Computed values

## Nb₂Ti₃ [I4/mmm, No. 139], neutral vacant Ti site (next to 5 Nb and 5 Ti), supercell of 25 atoms, under niobium-rich conditions
r2SCAN+SOC results
remark: doubtful: it includes the strain energy of another functional's geometry
energy of formation: 1.58 eV

## AgMo₅ [P2/m, No. 10]
MACE-MPA-0 (machine-learned potential) results
compression modulus: 229 GPa

## Ag₃Pd₁₂V [P4/mmm, No. 123], neutral vacant Ag site (site 2 of 2), 32-atom supercell
r²SCAN results
mean radial displacement of the defect's first coordination shell (positive outward): -0.046 Å
maximum displacement of a host atom from its unrelaxed position: 0.084 Å

## Ga₄GeSb₂Se [I4̄2m, No. 121], Sb-site Sn, 1 of 10 replaced
r²SCAN results
lattice constant a: 5.947 Å
unit-cell parameter c: 11.90 Å
avg. dopant–NN distance (4 neighbors): 2.588 Å
volume change per atom: -0.007 %

## NiK₂F₆ (110) surface [Fm3̄m, No. 225], 8.6 Å thick layer
HISS results
ionisation energy: 11.08 eV

## Mg5ZnGa4 [P4/mmm], neutral Ga vacancy (site 2 of 2), 40-atom cell
GGA-PBEsol results
average DOS within approximately ±0.4 eV of the Fermi level: 0.373 states/eV per atom

## CdO (001) surface [Fm3̄m, No. 225], 7.1 Å thick layer
PBEsol+SOC results
remark: doubtful
workfunction: 5.00 eV

## Co₄HfSc [F4̄3m, No. 216], neutral vacant Hf site, 24-atom supercell
PBEsol+DMFT results
largest persistent d-electron local moment in the paramagnet: 0.384 μ_B
largest instantaneous d-shell magnetic moment: 1.495 μ_B